Computed values

r2SCAN+rVV10 predicts that the potassium osmium chloride KOsCl6 in C2/c, #15 has a conduction-band density-of-states effective mass of 6.4 m₀, a conduction-band effective DOS at 300 K of 4.1e+20 per cm³, a separation between the lowest conduction band and the next one of the same spin of 0.00 eV, an effective mass of holes of 4.5 m₀, a density-of-states mass md* for holes of 4.4 m₀ and an effective density of states for holes at T = 300 K of 2.3e+20 per cm³.
r2SCAN meta-GGA predicts that the magnesium cadmium zinc sulfide MgCdZn2S4 in I-42m, #121 has a conduction-band density-of-states effective mass of 0.22 m₀, a conduction-band effective DOS at 300 K of 2.5e+18 per cm³, a splitting between the lowest and second-lowest conduction bands of 1.24 eV, an effective mass of holes of 1.0 m₀, a density-of-states mass md* for holes of 2.4 m₀ and an effective density of states for holes at T = 300 K of 9.1e+19 per cm³.
r2SCAN+U gives Ca2MnAl2Si3O13 in P2_1/m, #11 a conduction-band density-of-states effective mass of 11 m₀, a conduction-band effective DOS at 300 K of 9.1e+20 per cm³, a separation between the lowest conduction band and the next one of the same spin of 0.02 eV, an exchange splitting between the conduction band minima of the two spin channels of 0.53 eV, an effective mass of holes of 19 m₀ and a density-of-states mass md* for holes of 17 m₀.
r2SCAN+U predicts that RbPb2CeCl8 in P2/m has a conduction-band density-of-states effective mass of 13 m₀, a conduction-band effective DOS at 300 K of 1.1e+21 per cm³, a separation between the lowest conduction band and the next one of the same spin of 0.00 eV, an exchange splitting between the conduction band minima of the two spin channels of 0.48 eV, a density-of-states mass md* for holes of 20 m₀ and an effective density of states for holes at T = 300 K of 2.3e+21 per cm³.
r2SCAN meta-GGA gives Ba3SrCa2Mo2O12 in P-4m2, #115 a conduction-band density-of-states effective mass of 2.0 m₀, a conduction-band effective DOS at 300 K of 7.1e+19 per cm³, a splitting between the lowest and second-lowest conduction bands of 0.02 eV, an effective mass of holes of 2.5 m₀, a density-of-states mass md* for holes of 7.6 m₀ and an effective density of states for holes at T = 300 K of 5.3e+20 per cm³.
r2SCAN meta-GGA gives Rb2Ge2O3 in I2_13, #199 a conduction-band density-of-states effective mass of 2.2 m₀, a conduction-band effective DOS at 300 K of 8.1e+19 per cm³, a splitting between the lowest and second-lowest conduction bands of 0.00 eV, an effective mass of holes of 0.42 m₀, a density-of-states mass md* for holes of 0.40 m₀ and an effective density of states for holes at T = 300 K of 6.4e+18 per cm³.
r2SCAN meta-GGA gives Ag(O2)F in C2221 a conduction-band density-of-states effective mass of 9.8 m₀, a conduction-band effective DOS at 300 K of 7.7e+20 per cm³, a separation between the lowest conduction band and the next one of the same spin of 0.18 eV, an effective mass of holes of 6.1 m₀, a density-of-states mass md* for holes of 16 m₀ and an effective density of states for holes at T = 300 K of 1.6e+21 per cm³.
r2SCAN+rVV10 gives C32H24Br4N8O10Zn in P-1, #2 a conduction-band density-of-states effective mass of 6.6 m₀, a conduction-band effective DOS at 300 K of 4.2e+20 per cm³, a splitting between the lowest and second-lowest conduction bands of 0.07 eV, an effective mass of holes of 3.7 m₀, a density-of-states mass md* for holes of 7.3 m₀ and an effective density of states for holes at T = 300 K of 4.9e+20 per cm³.
r2SCAN meta-GGA predicts that the cesium potassium osmium oxide Cs2K3OsO6 in C2/m, #12 has a conduction-band density-of-states effective mass of 7.3 m₀, a conduction-band effective DOS at 300 K of 5e+20 per cm³, a separation between the lowest conduction band and the next one of the same spin of 0.00 eV, an effective mass of holes of 14 m₀, a density-of-states mass md* for holes of 16 m₀ and an effective density of states for holes at T = 300 K of 1.6e+21 per cm³.
r2SCAN meta-GGA predicts that La3Ta2N5S2 in I4/mmm, #139 has a conduction-band density-of-states effective mass of 0.61 m₀, a conduction-band effective DOS at 300 K of 1.2e+19 per cm³, a splitting between the lowest and second-lowest conduction bands of 0.18 eV, an effective mass of holes of 1.1 m₀, a density-of-states mass md* for holes of 2.6 m₀ and an effective density of states for holes at T = 300 K of 1.1e+20 per cm³.
r2SCAN+rVV10 predicts that FrGdSe4 in P4/nbm has a conduction-band density-of-states effective mass of 1.9 m₀, a conduction-band effective DOS at 300 K of 6.7e+19 per cm³, a separation between the lowest conduction band and the next one of the same spin of 0.25 eV, an effective mass of holes of 0.53 m₀, a density-of-states mass md* for holes of 1.3 m₀ and an effective density of states for holes at T = 300 K of 3.7e+19 per cm³.
r2SCAN meta-GGA predicts that La2AsH3 in C2/m, #12 has a conduction-band density-of-states effective mass of 0.72 m₀, a conduction-band effective DOS at 300 K of 1.5e+19 per cm³, a splitting between the lowest and second-lowest conduction bands of 0.45 eV, an effective mass of holes of 0.80 m₀, a density-of-states mass md* for holes of 1.3 m₀ and an effective density of states for holes at T = 300 K of 3.8e+19 per cm³.